Calculated properties

Within rev-vdW-DF2, orthorhombic NiCo2PtGe2 (Pmm2, No. 25) is found to have an electronic density of states near the Fermi level (within about 0.4 eV) of 0.971 states/eV per atom, a spin polarization around the Fermi energy of -45.29 % and a largest on-site spin moment of 0.846 Bohr magnetons.

Within HSE12s, tetragonal ZrScGe2As2 (P4mm, No. 99) is found to have an electronic density of states near the Fermi level (within about 0.4 eV) of 0.431 states/eV per atom.

Within PBEsol, antiperovskite InSc3N (Pm-3m, No. 221) is found to have an electronic density of states near the Fermi level (within about 0.4 eV) of 0.458 states/eV per atom, a G_VRH of 89.56 GPa, a VRH Young's modulus of 213.4 GPa, a C11 of 234.9 GPa, a C12 of 55.43 GPa and a C44 of 89.44 GPa.

Within r2SCAN+rVV10, orthorhombic GaFe3Ge2 (Cmmm, No. 65) is found to have an electronic density of states near the Fermi level (within about 0.4 eV) of 0.445 states/eV per atom, a spin polarization around the Fermi energy of -17.52 % and a largest on-site spin moment of 2.231 Bohr magnetons.